DFT results

* SrAg2GaSn [Imm2], (010) surface, 4.5 Å film: DFT-PBEsol surface energy per unit area 0.9 J/m2
* monoclinic Sc4InAl2N7 [Cm], neutral scandium vacancy (site 2 of 4), supercell size: 42 atoms, reference: pure elements: r2SCAN-L (remark: doubtful: it includes the strain energy of another functional's geometry) defect formation energy 8.7 eV